Simulation summary

r2SCAN+rVV10 gives wurtzite GaN with In on 33.3% of the cation sites ((0001) film at +1% biaxial strain, one quasi-random Ga32In16N48 cell, single domain) a clamped-ion piezoelectric constant e33 of -0.81 C/m², an internal-strain part of the piezoelectric constant e33 of 1.93 C/m² and a clamped-ion elastic constant C33 of 389 GPa.
r2SCAN+rVV10 predicts that wurtzite GaN with 50% Sc on the cation sublattice, the Sc atoms filling neighboring basal planes in turn (Ga24Sc24N48 supercell, cell relaxed to zero stress, no domain walls) has a clamped-ion piezoelectric constant e33 of -0.93 C/m², an internal-strain part of the piezoelectric constant e33 of 2.14 C/m² and a clamped-ion elastic constant C33 of 330 GPa.